According to r2SCAN meta-GGA, monoclinic NiGeP3 [Cc] has a formation enthalpy of -0.22 eV atom⁻¹.
According to r2SCAN meta-GGA, Sr2ZnScO5 [Cmc21] has a formation enthalpy of -2.69 eV atom⁻¹.
At the r2SCAN meta-GGA level, trigonal Sc3InCN [P-3m1] shows a formation enthalpy of -1.10 eV atom⁻¹.
According to r2SCAN meta-GGA, EuFeOSe [P4/nmm] has a formation enthalpy of -1.83 eV atom⁻¹.